HSE12 gives a neutral Cu vacancy in Ti2MnRh2CuGa2 [P-4m2] (32-atom cell) a DOS within ~0.4 eV of EF of 0.222 states/eV per atom.
DFT (PBEsol) gives BaAl2Ge2 [I4/mmm, #139] a DOS within ~0.4 eV of EF of 0.248 states/eV per atom.
mBEEF predicts that Ca3Mg2In2(010) [Immm, #71] (slab thickness = 10.0 Å) has a work function Φ of 3.59 eV.
DFT (PBEsol) predicts that a (11-20) slab of Y2PtTe (with a thickness of about 10 Å, orientation given in the ordered crystal's own axes) has a unit cell dimension a of 7.083 Å, a cell length b of 7.582 Å, a mean distance to the closest neighbouring atom of 2.810 Å and a thickness between the outermost atoms of 8.624 Å.
HSE06 hybrid DFT gives Cu4LaSb3O4S2Se2 [I4mm, #107] a mixing energy relative to Cu2Sb2O2SSe and Cu2La2O2SSe in the P4mm structure of -30.13 meV/atom.
r2SCAN meta-GGA gives neutral N on the Ni site (N_Ni) in W3Ni2N [P4132, #213] (24-atom supercell) a DOS within ~0.4 eV of EF of 0.547 states/eV per atom.
EAM (force field) gives Ag4Cu(001) [P4/nmm, #129] (slab thickness = 19.1 Å) a surface energy σ of 0.97 J/m².
AM05 predicts that a Sb dopant on a Ru site (Sb_Ru) in RuB2 [Pmmn, #59] (substituted fraction x = 1/8) (remark: doubtful: it includes the strain energy of another functional's geometry) has a ΔE_sub of 6.58 eV.
AM05 predicts that Pb substituting for Ga in Na5GaGe2 [P21/m] (1 in 4) (remark: doubtful: it includes the strain energy of another functional's geometry) has a ΔE_sub of 0.87 eV.
DFT (PBEsol) predicts that a Si dopant on a Pt site (Si_Pt) in L12 TiPt3 [Pm-3m, #221] (substituted fraction x = 1/24) has a ΔE_sub of 1.41 eV.
PET-OMAD-S (machine-learned potential) predicts that a Cd dopant on a Ca site (Cd_Ca) in CaSc2Pt3 [P4/mmm, #123] (substituted fraction x = 1/4) has a ΔE_sub of 0.82 eV.
DFT (PBEsol) gives a neutral K interstitial in K2IrBr6 [Fm-3m] (36-atom cell, from the pure elements) a defect formation enthalpy ΔHf of -2.49 eV.